First-principles data

Within r2SCAN, Fe$_{4}$MnTi (#164) is found to have a formation enthalpy of -0.03 eV atom⁻¹.
Within HSEsol, SnPb$_{3}$Te$_{4}$ (#123) is found to have a formation enthalpy of -0.40 eV atom⁻¹.
Within r2SCAN, Tb$_{4}$As$_{3}$S (#139) is found to have a formation enthalpy of -1.98 eV atom⁻¹.
Within r2SCAN, Ru$_{3}$TaSi$_{2}$ (#123) is found to have a formation enthalpy of -0.58 eV atom⁻¹.
MnN (#194) was studied in r2SCAN, where its formation enthalpy equals -0.58 eV atom⁻¹.
Within r2SCAN+rVV10, Zn(H2PO2)2 (Pmma) is found to have a formation enthalpy of -1.23 eV atom⁻¹.
InHg$_{2}$CuSe$_{4}$ (#8) was studied in r2SCAN, where its formation enthalpy equals -0.39 eV atom⁻¹.
In$_{15}$ZrAs$_{16}$ (#121) was studied in r2SCAN+rVV10, where its formation enthalpy equals -0.35 eV atom⁻¹.
GaI$_{3}$O$_{9}$ (#173) was studied in HSE06, where its formation enthalpy equals -0.49 eV atom⁻¹.
Within PBEsol, Ga$_{16}$CdPb$_{7}$Te$_{16}$Se$_{16}$ (#5) is found to have a formation enthalpy of -0.41 eV atom⁻¹.
MgRuO4 (P2/c) was studied in r2SCAN+rVV10, where its formation enthalpy equals -1.66 eV atom⁻¹.
HfSc$_{4}$N$_{4}$ (#166) was studied in r2SCAN, where its formation enthalpy equals -1.91 eV atom⁻¹.
Within r2SCAN, MoTiC$_{2}$ (#194) is found to have a formation enthalpy of -0.63 eV atom⁻¹.
Sc$_{4}$GeSe$_{3}$ (#166) was studied in r2SCAN+rVV10, where its formation enthalpy equals -1.65 eV atom⁻¹.
Within r2SCAN, Sn$_{2}$TlTe$_{3}$ (#71) is found to have a formation enthalpy of -0.27 eV atom⁻¹.
Within r2SCAN, Y$_{2}$AsP (#166) is found to have a formation enthalpy of -1.84 eV atom⁻¹.
IrMnHf$_{2}$ (#225) was studied in PBEsol, where its formation enthalpy equals -0.60 eV atom⁻¹.
Within optB86b-vdW, ZrSe$_{2}$S (#11) is found to have a formation enthalpy of -1.20 eV atom⁻¹.
V$_{4}$SrO$_{10}$ (#2) was studied in r2SCAN, where its formation enthalpy equals -2.76 eV atom⁻¹.
Within r2SCAN, PdGd$_{2}$Ge$_{2}$ (#12) is found to have a formation enthalpy of -0.97 eV atom⁻¹.
Within r2SCAN, PrBO3 (Pnma) is found to have a formation enthalpy of -3.29 eV atom⁻¹.
Within r2SCAN+U, CrSnAsO6 (P42nm) is found to have a formation enthalpy of -1.85 eV atom⁻¹.
PbB2Se4 (P21/c) was studied in r2SCAN, where its formation enthalpy equals -0.27 eV atom⁻¹.
Within r2SCAN+U, V$_{4}$Ni$_{2}$O$_{9}$ (#9) is found to have a formation enthalpy of -2.14 eV atom⁻¹.